crystal, symmetry, functional, calculated band gap [eV]
orthorhombic La-Ir-Ag compound La₂Ir₂Ag, Cmmm, DFT (PBEsol), 0.00